Calculated properties

When ilmenite-type O₃SnZn is calculated with r2SCAN, the rms atomic displacement of zinc per Cartesian direction at 298 K is 0.084 Å, the rms atomic displacement of tin per Cartesian direction at 298 K is 0.065 Å and the rms atomic displacement of oxygen per Cartesian direction at 298 K is 0.078 Å.
When MgNb₂O₆ in P2₁/c is calculated with r2SCAN, the rms atomic displacement of magnesium per Cartesian direction at 298 K is 0.083 Å, the rms atomic displacement of niobium per Cartesian direction at 298 K is 0.066 Å and the rms atomic displacement of oxygen per Cartesian direction at 298 K is 0.078 Å.
We ran r2SCAN+U on ErMn₂O₅ in Pbam and found that its rms atomic displacement of erbium per Cartesian direction at 298 K is 0.060 Å, its rms atomic displacement of manganese per Cartesian direction at 298 K is 0.056 Å and its rms atomic displacement of oxygen per Cartesian direction at 298 K is 0.071 Å.
When F₆RhY in R3̄ is calculated with r2SCAN, the rms atomic displacement of yttrium per Cartesian direction at 298 K is 0.096 Å, the rms atomic displacement of rhodium per Cartesian direction at 298 K is 0.084 Å and the rms atomic displacement of fluorine per Cartesian direction at 298 K is 0.131 Å.
We ran r2SCAN+rVV10 on SrCu in P63/mmc and found that its rms atomic displacement of strontium per Cartesian direction at 298 K is 0.126 Å and its rms atomic displacement of copper per Cartesian direction at 298 K is 0.124 Å.
When O₂SrZn in P3₁21 is calculated with r2SCAN, the rms atomic displacement of strontium per Cartesian direction at 298 K is 0.111 Å, the rms atomic displacement of zinc per Cartesian direction at 298 K is 0.094 Å and the rms atomic displacement of oxygen per Cartesian direction at 298 K is 0.115 Å.
We ran r2SCAN on Ba₂F₄O₃W in Cc and found that its rms atomic displacement of barium per Cartesian direction at 298 K is 0.097 Å, its rms atomic displacement of tungsten per Cartesian direction at 298 K is 0.077 Å, its rms atomic displacement of oxygen per Cartesian direction at 298 K is 0.110 Å and its rms atomic displacement of fluorine per Cartesian direction at 298 K is 0.123 Å.
We ran r2SCAN on Cs₃F₄Li in C2/m and found that its rms atomic displacement of cesium per Cartesian direction at 298 K is 0.151 Å, its rms atomic displacement of lithium per Cartesian direction at 298 K is 0.145 Å and its rms atomic displacement of fluorine per Cartesian direction at 298 K is 0.167 Å.
When Cr₃Cu₂MnSe₈ in R3̄m is calculated with r2SCAN, the rms atomic displacement of copper per Cartesian direction at 298 K is 0.100 Å, the rms atomic displacement of manganese per Cartesian direction at 298 K is 0.086 Å, the rms atomic displacement of chromium per Cartesian direction at 298 K is 0.085 Å and the rms atomic displacement of selenium per Cartesian direction at 298 K is 0.086 Å.
When Ca₂MgSb₂ in Cmc2₁ is calculated with r2SCAN+rVV10, the rms atomic displacement of calcium per Cartesian direction at 298 K is 0.132 Å, the rms atomic displacement of magnesium per Cartesian direction at 298 K is 0.116 Å and the rms atomic displacement of antimony per Cartesian direction at 298 K is 0.114 Å.
We ran r2SCAN+rVV10 on Ba₄SeTe₃ in Cmmm and found that its rms atomic displacement of barium per Cartesian direction at 298 K is 0.112 Å, its rms atomic displacement of tellurium per Cartesian direction at 298 K is 0.111 Å and its rms atomic displacement of selenium per Cartesian direction at 298 K is 0.116 Å.
When AgCuIn₂S₄ in I4̄ is calculated with r2SCAN, the rms atomic displacement of silver per Cartesian direction at 298 K is 0.165 Å, the rms atomic displacement of copper per Cartesian direction at 298 K is 0.142 Å, the rms atomic displacement of indium per Cartesian direction at 298 K is 0.112 Å and the rms atomic displacement of sulfur per Cartesian direction at 298 K is 0.112 Å.
When AsSb₃Zr₅ in P6₃/mcm is calculated with r2SCAN, the rms atomic displacement of zirconium per Cartesian direction at 298 K is 0.076 Å, the rms atomic displacement of antimony per Cartesian direction at 298 K is 0.073 Å and the rms atomic displacement of arsenic per Cartesian direction at 298 K is 0.076 Å.
We ran r2SCAN on WZ AlAs and found that its rms atomic displacement of aluminum per Cartesian direction at 298 K is 0.090 Å and its rms atomic displacement of arsenic per Cartesian direction at 298 K is 0.084 Å.
When alpha-BeI2 in Ibam is calculated with r2SCAN+rVV10, the rms atomic displacement of beryllium per Cartesian direction at 298 K is 0.166 Å and the rms atomic displacement of iodine per Cartesian direction at 298 K is 0.172 Å.
When Bi₄MgTe₇ in P3̄m1 is calculated with r2SCAN+rVV10, the rms atomic displacement of bismuth per Cartesian direction at 298 K is 0.118 Å, the rms atomic displacement of magnesium per Cartesian direction at 298 K is 0.126 Å and the rms atomic displacement of tellurium per Cartesian direction at 298 K is 0.108 Å.
We ran r2SCAN on AsPtSr in P6₃/mmc and found that its rms atomic displacement of strontium per Cartesian direction at 298 K is 0.099 Å, its rms atomic displacement of platinum per Cartesian direction at 298 K is 0.100 Å and its rms atomic displacement of arsenic per Cartesian direction at 298 K is 0.110 Å.
When spodiosite-type Ca₂ClCrO₄ is calculated with r2SCAN+U, the rms atomic displacement of calcium per Cartesian direction at 298 K is 0.093 Å, the rms atomic displacement of chromium per Cartesian direction at 298 K is 0.073 Å, the rms atomic displacement of chlorine per Cartesian direction at 298 K is 0.123 Å and the rms atomic displacement of oxygen per Cartesian direction at 298 K is 0.095 Å.
When NiTeO4 in P21/c is calculated with r2SCAN+U, the rms atomic displacement of nickel per Cartesian direction at 298 K is 0.065 Å, the rms atomic displacement of tellurium per Cartesian direction at 298 K is 0.050 Å and the rms atomic displacement of oxygen per Cartesian direction at 298 K is 0.074 Å.
When AgAlLa₂Te₅ in Cmc2₁ is calculated with r2SCAN+rVV10, the rms atomic displacement of silver per Cartesian direction at 298 K is 0.208 Å, the rms atomic displacement of lanthanum per Cartesian direction at 298 K is 0.107 Å, the rms atomic displacement of aluminum per Cartesian direction at 298 K is 0.113 Å and the rms atomic displacement of tellurium per Cartesian direction at 298 K is 0.111 Å.
We ran r2SCAN on Na₃O₆Sr₂Ta in C2/m and found that its rms atomic displacement of sodium per Cartesian direction at 298 K is 0.121 Å, its rms atomic displacement of strontium per Cartesian direction at 298 K is 0.082 Å, its rms atomic displacement of tantalum per Cartesian direction at 298 K is 0.066 Å and its rms atomic displacement of oxygen per Cartesian direction at 298 K is 0.084 Å.
We ran r2SCAN+U on Ga2V3O8 in C2/c and found that its rms atomic displacement of gallium per Cartesian direction at 298 K is 0.065 Å, its rms atomic displacement of vanadium per Cartesian direction at 298 K is 0.065 Å and its rms atomic displacement of oxygen per Cartesian direction at 298 K is 0.073 Å.
We ran r2SCAN on FeGa in R3̄m and found that its rms atomic displacement of iron per Cartesian direction at 298 K is 0.077 Å and its rms atomic displacement of gallium per Cartesian direction at 298 K is 0.091 Å.
When rock salt CaPo is calculated with r2SCAN+rVV10, the rms atomic displacement of calcium per Cartesian direction at 298 K is 0.118 Å and the rms atomic displacement of polonium per Cartesian direction at 298 K is 0.107 Å.
We ran r2SCAN+rVV10 on BiSe₂ in C2/m and found that its rms atomic displacement of bismuth per Cartesian direction at 298 K is 0.130 Å and its rms atomic displacement of selenium per Cartesian direction at 298 K is 0.117 Å.
When CuK₂NbS₄ in Fddd is calculated with r2SCAN+rVV10, the rms atomic displacement of potassium per Cartesian direction at 298 K is 0.167 Å, the rms atomic displacement of copper per Cartesian direction at 298 K is 0.145 Å, the rms atomic displacement of niobium per Cartesian direction at 298 K is 0.109 Å and the rms atomic displacement of sulfur per Cartesian direction at 298 K is 0.143 Å.
We ran r2SCAN+rVV10 on As₂Cd in P4₁2₁2 and found that its rms atomic displacement of cadmium per Cartesian direction at 298 K is 0.128 Å and its rms atomic displacement of arsenic per Cartesian direction at 298 K is 0.109 Å.
When α″-Fe₈N is calculated with r2SCAN, the rms atomic displacement of iron per Cartesian direction at 298 K is 0.065 Å and the rms atomic displacement of nitrogen per Cartesian direction at 298 K is 0.067 Å.
We ran r2SCAN+U on CrMoF6 in R-3 and found that its rms atomic displacement of chromium per Cartesian direction at 298 K is 0.072 Å, its rms atomic displacement of molybdenum per Cartesian direction at 298 K is 0.071 Å and its rms atomic displacement of fluorine per Cartesian direction at 298 K is 0.105 Å.
When inverse perovskite BaH₃Li is calculated with r2SCAN, the rms atomic displacement of lithium per Cartesian direction at 298 K is 0.117 Å, the rms atomic displacement of barium per Cartesian direction at 298 K is 0.090 Å and the rms atomic displacement of hydrogen per Cartesian direction at 298 K is 0.161 Å.
When CsBrF in I4/mmm is calculated with r2SCAN+rVV10, the rms atomic displacement of cesium per Cartesian direction at 298 K is 0.157 Å, the rms atomic displacement of bromine per Cartesian direction at 298 K is 0.163 Å and the rms atomic displacement of fluorine per Cartesian direction at 298 K is 0.170 Å.
When defect chalcopyrite Ga₂Se₄Zn is calculated with r2SCAN, the rms atomic displacement of zinc per Cartesian direction at 298 K is 0.112 Å, the rms atomic displacement of gallium per Cartesian direction at 298 K is 0.100 Å and the rms atomic displacement of selenium per Cartesian direction at 298 K is 0.098 Å.